cubic Rb2TaBr6 (space group Fm-3m, cubic) by r²SCAN+rVV10 shifted to the HSE06 gap => long-wavelength limit of the optical refractive index n_∞ 2.15, clamped-ion dielectric permittivity ε(∞) 4.61, real refractive index (589 nm) 1.74, lowest photon energy with direct absorption coefficient α_dir ≥ 1 μm⁻¹ 1.38 eV, calculated E_onset − E_g 0.27 eV, lowest photon energy with direct absorption coefficient α_dir ≥ 10 μm⁻¹ 1.39 eV
Rb2NiF4 (space group I4/mmm) by r²SCAN+U shifted to the HSE06 gap => long-wavelength limit of the optical refractive index n_∞ 1.50, clamped-ion dielectric permittivity ε(∞) 2.25, real refractive index (589 nm) 1.51, long-wavelength birefringence 0.002, double refraction for 589 nm light 0.003, V_d 78
trigonal SrCa2Bi2 (space group P-3m1, trigonal) by r²SCAN shifted to the HSE06 gap + SOC => long-wavelength limit of the optical refractive index n_∞ 3.01, clamped-ion dielectric permittivity ε(∞) 9.06, real refractive index (589 nm) 3.73, long-wavelength birefringence 0.103, double refraction for 589 nm light 0.321, lowest photon energy with direct absorption coefficient α_dir ≥ 1 μm⁻¹ 1.41 eV
monoclinic SrMnSn2Br8 (space group P2/m, monoclinic) by r²SCAN+U+rVV10 shifted to the HSE06 gap => long-wavelength limit of the optical refractive index n_∞ 2.12, clamped-ion dielectric permittivity ε(∞) 4.48, real refractive index (589 nm) 2.23, long-wavelength birefringence 0.025, double refraction for 589 nm light 0.044, V_d 13
triclinic C16H20CuN14 (space group P-1, triclinic) by r²SCAN+rVV10 shifted to the HSE06 gap => long-wavelength limit of the optical refractive index n_∞ 1.75, clamped-ion dielectric permittivity ε(∞) 3.07, real refractive index (589 nm) 1.78, long-wavelength birefringence 0.427, double refraction for 589 nm light 0.469, V_d 32
LaZnAsO (space group R-3m) by r²SCAN shifted to the HSE06 gap => long-wavelength limit of the optical refractive index n_∞ 2.89, clamped-ion dielectric permittivity ε(∞) 8.34, real refractive index (589 nm) 3.29, long-wavelength birefringence 0.032, double refraction for 589 nm light 0.002, lowest photon energy with direct absorption coefficient α_dir ≥ 1 μm⁻¹ 2.24 eV
rhombohedral ordered Hg0.2Cd0.8F2 (space group R-3m, rhombohedral) by r²SCAN shifted to the HSE06 gap + SOC => long-wavelength limit of the optical refractive index n_∞ 1.63, clamped-ion dielectric permittivity ε(∞) 2.66, real refractive index (589 nm) 1.65, long-wavelength birefringence 0.000, double refraction for 589 nm light 0.001, V_d 51
Pb(VO)2(PO4)2 (space group P21/c) by r²SCAN+U shifted to the HSE06 gap => long-wavelength limit of the optical refractive index n_∞ 1.89, clamped-ion dielectric permittivity ε(∞) 3.56, real refractive index (589 nm) 1.92, long-wavelength birefringence 0.085, double refraction for 589 nm light 0.094, V_d 35
C28H46Mn (space group P-1) by r²SCAN+rVV10 shifted to the HSE06 gap => long-wavelength limit of the optical refractive index n_∞ 1.63, clamped-ion dielectric permittivity ε(∞) 2.64, real refractive index (589 nm) 1.64, long-wavelength birefringence 0.027, double refraction for 589 nm light 0.033, V_d 54
C9H9NO2 (space group P-1) by r²SCAN+rVV10 shifted to the HSE06 gap => long-wavelength limit of the optical refractive index n_∞ 1.81, clamped-ion dielectric permittivity ε(∞) 3.26, real refractive index (589 nm) 1.87, long-wavelength birefringence 0.472, double refraction for 589 nm light 0.549, V_d 17
monoclinic Ho2CrO6 (space group C2/c, monoclinic) by r²SCAN shifted to the HSE06 gap => long-wavelength limit of the optical refractive index n_∞ 2.25, clamped-ion dielectric permittivity ε(∞) 5.06, real refractive index (589 nm) 2.36, long-wavelength birefringence 0.054, double refraction for 589 nm light 0.096, V_d 13
monoclinic GaP2O6F (space group C2/c, monoclinic) by r²SCAN shifted to the HSE06 gap => long-wavelength limit of the optical refractive index n_∞ 1.55, clamped-ion dielectric permittivity ε(∞) 2.41, real refractive index (589 nm) 1.56, long-wavelength birefringence 0.035, double refraction for 589 nm light 0.036, V_d 82